First-principles data

Calculations on the H-F pair (H_{i}–F_{i}) in monoclinic HfO2 (μ_tot(q = +1) = 1 μB, μ_tot(q = 0) = 0 μB) with HSE (remark: such energies were too low in their lab check) yield a vertical emission energy for radiative capture of an electron by the defect in charge state +1 of 3.08 eV.
With HISS, we obtain for Mo on the Si site (MoSi) in 4H-SiC (Si(k) site, total magnetization 0 μ_B (q = +2) and 1 μ_B (q = +1)) (remark: such values missed their lab check) a vertical emission energy for radiative capture of an electron by the defect in charge state +2 of 2.72 eV, a Franck-Condon photoionization energy for electron release from charge +1 of 3.47 eV, a photon energy of vertical emission on hole capture at charge +1, if radiative of 0.21 eV and a vertical photoionisation energy for hole release from charge state +2 of 0.96 eV.
With r²SCAN, we obtain for Rh on the Si site (RhSi) in β-Si3N4 (μ_tot(q = +1) = 0 μB, μ_tot(q = 0) = 1 μB) (remark: such energies were too low in their lab check) a vertical emission energy for radiative capture of an electron by the defect in charge state +1 of 3.63 eV, a Franck-Condon photoionization energy for electron release from charge 0 of 4.85 eV, a photon energy of vertical emission on hole capture at charge 0, if radiative of 0.14 eV and a vertical photoionisation energy for hole release from charge state +1 of 1.36 eV.
Calculations on the vacancy-P pair (VO–PSi) in α-quartz SiO2 (space group P3221, trigonal) (spin-polarized, total moment 0 μB at charge state +3 and 1 μB at charge state +2, not the lowest-energy structure but a metastable one at charge state +3) with HISS (remark: the pair isn't bound at some charges; an unsure charge correction; such values missed their lab check) yield a vertical emission energy for radiative capture of an electron by the defect in charge state +3 of 4.45 eV and a vertical photoionisation energy for hole release from charge state +3 of 4.53 eV.
With r²SCAN, we obtain for substitutional Mg (MgSi) in Si-I (μ_tot(q = -1) = 1 μB, μ_tot(q = -2) = 0 μB) (remark: such energies were too low in their lab check) a vertical emission energy for radiative capture of an electron by the defect in charge state -1 of 0.06 eV, a Franck-Condon photoionization energy for electron release from charge -2 of 0.24 eV, a photon energy of vertical emission on hole capture at charge -2, if radiative of 0.53 eV and a vertical photoionisation energy for hole release from charge state -1 of 0.72 eV.
Calculations on Pb on the Ga site (PbGa) in α-GaN (μ_tot(q = +1) = 0 μB, μ_tot(q = 0) = 1 μB) with DD-r²SCAN (remark: such values missed their lab check) yield a vertical emission energy for radiative capture of an electron by the defect in charge state +1 of 0.14 eV, a Franck-Condon photoionization energy for electron release from charge 0 of 1.54 eV, a photon energy of vertical emission on hole capture at charge 0, if radiative of 2.15 eV and a vertical photoionisation energy for hole release from charge state +1 of 3.55 eV.
Calculations on Re on the Zr site (ReZr) in monoclinic ZrO2 (μ_tot(q = +1) = 2 μB, μ_tot(q = 0) = 3 μB) with r²SCAN (remark: a lower electronic state was found; the host also self-traps holes; such energies were too low in their lab check) yield a photon energy of vertical emission on hole capture at charge 0, if radiative of 1.13 eV and a vertical photoionisation energy for hole release from charge state +1 of 3.87 eV.